Calculations on Al$_{4}$Cu$_{3}$Fe in No. 123 with r2SCAN meta-GGA yield an elastic constant (C11) of 198 GPa, an elastic constant (C12) of 101 GPa, an elastic constant (C13) of 116 GPa, an elastic constant (C33) of 164 GPa, an elastic constant (C44) of 115 GPa and an elastic constant (C66) of 121 GPa.

Calculations on Al$_{4}$Zn$_{2}$Sc$_{3}$ in No. 12 with r2SCAN meta-GGA yield an elastic constant (C46) of 1.2 GPa.

Calculations on ordered Hf$_{0.2}$Zr$_{0.8}$Ru in No. 123 with r2SCAN meta-GGA yield an elastic constant (C11) of 371 GPa, an elastic constant (C12) of 109 GPa, an elastic constant (C13) of 108 GPa, an elastic constant (C33) of 370 GPa, an elastic constant (C44) of 72.6 GPa and an elastic constant (C66) of 72.8 GPa.

Calculations on CuY$_{2}$N in No. 63 with r2SCAN meta-GGA yield an elastic constant (C11) of 172 GPa, an elastic constant (C12) of 61.6 GPa, an elastic constant (C13) of 56.1 GPa, an elastic constant (C22) of 158 GPa, an elastic constant (C23) of 58.9 GPa and an elastic constant (C33) of 215 GPa.

Calculations on Sc$_{3}$MnO$_{7}$ in No. 4 with r2SCAN+U yield an elastic constant (C11) of 312 GPa, an elastic constant (C12) of 126 GPa, an elastic constant (C13) of 115 GPa, an elastic constant (C22) of 340 GPa, an elastic constant (C23) of 119 GPa and an elastic constant (C33) of 308 GPa.

With r2SCAN meta-GGA, we obtain for Sn$_{4}$Ni$_{2}$Sr$_{3}$ in No. 12 an elastic constant (C44) of 30.1 GPa, an elastic constant (C55) of 19.6 GPa, an elastic constant (C66) of 32.0 GPa, an elastic constant (C15) of 6.8 GPa, an elastic constant (C25) of -3.1 GPa and an elastic constant (C35) of 1.3 GPa.

Calculations on GaNiCaSr in No. 160 with r2SCAN+rVV10 yield an elastic constant (C11) of 49.2 GPa, an elastic constant (C12) of 38.6 GPa, an elastic constant (C13) of 17.6 GPa, an elastic constant (C33) of 28.7 GPa, an elastic constant (C44) of 6.2 GPa and an elastic constant (C14) of 2.6 GPa.

Calculations on Cu2Au2Zn7 in C2/m with r2SCAN meta-GGA yield an elastic constant (C44) of 42.3 GPa, an elastic constant (C55) of 57.1 GPa, an elastic constant (C66) of 55.5 GPa, an elastic constant (C15) of -2.2 GPa, an elastic constant (C25) of 2.3 GPa and an elastic constant (C35) of -2.8 GPa.

Calculations on HgCu$_{2}$GeTe$_{2}$S$_{2}$ in No. 42 with r2SCAN meta-GGA yield an elastic constant (C44) of 30.3 GPa and an elastic constant (C66) of 14.7 GPa.

With r2SCAN meta-GGA, we obtain for Ta$_{4}$ScS$_{8}$ in No. 194 an elastic constant (C11) of 212 GPa, an elastic constant (C12) of 57.2 GPa, an elastic constant (C13) of 37.4 GPa, an elastic constant (C33) of 122 GPa and an elastic constant (C44) of 44.2 GPa.

With r2SCAN+rVV10, we obtain for YC in C2/m an elastic constant (C46) of 6.3 GPa.

With r2SCAN meta-GGA, we obtain for In$_{2}$PtMg$_{8}$ in No. 71 an elastic constant (C11) of 95.7 GPa, an elastic constant (C12) of 39.2 GPa, an elastic constant (C13) of 15.4 GPa, an elastic constant (C22) of 72.0 GPa, an elastic constant (C23) of 41.3 GPa and an elastic constant (C33) of 79.3 GPa.

With r2SCAN meta-GGA, we obtain for SnCaB$_{2}$S$_{6}$ in No. 148 an elastic constant (C15) of -6.3 GPa.

Calculations on Sn$_{2}$Zn$_{2}$As$_{3}$P in No. 5 with r2SCAN+rVV10 yield an elastic constant (C46) of 0.0 GPa.

Calculations on TiSc$_{3}$ in No. 194 with r2SCAN meta-GGA yield an elastic constant (C11) of 110 GPa, an elastic constant (C12) of 47.3 GPa, an elastic constant (C13) of 37.0 GPa, an elastic constant (C33) of 97.0 GPa and an elastic constant (C44) of 30.8 GPa.

With r2SCAN+rVV10, we obtain for alpha-zirconium(II) iodide an elastic constant (C46) of -1.5 GPa.

With r2SCAN+rVV10, we obtain for BiF5 in I4/m an elastic constant (C16) of 2.5 GPa.

With r2SCAN meta-GGA, we obtain for Ga$_{6}$RuLa$_{2}$ in No. 225 an elastic constant (C11) of 197 GPa, an elastic constant (C12) of 41.4 GPa and an elastic constant (C44) of 21.6 GPa.

Calculations on Ca$_{3}$CoSe$_{4}$O$_{12}$ in No. 88 with r2SCAN+U yield an elastic constant (C11) of 66.0 GPa, an elastic constant (C12) of 44.1 GPa, an elastic constant (C13) of 39.1 GPa, an elastic constant (C33) of 88.3 GPa, an elastic constant (C44) of 10.5 GPa and an elastic constant (C66) of 27.3 GPa.

Calculations on Bi$_{2}$La$_{4}$Te in No. 122 with r2SCAN+rVV10 yield an elastic constant (C11) of 113 GPa, an elastic constant (C12) of 35.3 GPa, an elastic constant (C13) of 28.2 GPa, an elastic constant (C33) of 105 GPa, an elastic constant (C44) of 21.5 GPa and an elastic constant (C66) of 23.3 GPa.

With r2SCAN meta-GGA, we obtain for RhVO4 in Cmcm an elastic constant (C11) of 237 GPa, an elastic constant (C12) of 89.0 GPa, an elastic constant (C13) of 89.8 GPa, an elastic constant (C22) of 129 GPa, an elastic constant (C23) of 52.6 GPa and an elastic constant (C33) of 188 GPa.

Calculations on AlCa$_{2}$Si in No. 38 with r2SCAN meta-GGA yield an elastic constant (C11) of 117 GPa, an elastic constant (C12) of 21.6 GPa, an elastic constant (C13) of 24.3 GPa, an elastic constant (C22) of 81.5 GPa, an elastic constant (C23) of 23.1 GPa and an elastic constant (C33) of 90.3 GPa.

Calculations on GaIn$_{4}$Mg$_{4}$ in No. 139 with r2SCAN meta-GGA (remark: elastically unstable) yield an elastic constant (C11) of 52.3 GPa, an elastic constant (C12) of 56.2 GPa, an elastic constant (C13) of 32.0 GPa, an elastic constant (C33) of 87.8 GPa, an elastic constant (C44) of 13.8 GPa and an elastic constant (C66) of 9.3 GPa.

Calculations on GaPd$_{2}$Ca$_{2}$ in No. 15 with r2SCAN meta-GGA yield an elastic constant (C11) of 114 GPa, an elastic constant (C12) of 46.1 GPa, an elastic constant (C13) of 57.6 GPa, an elastic constant (C22) of 98.5 GPa, an elastic constant (C23) of 46.6 GPa and an elastic constant (C33) of 105 GPa.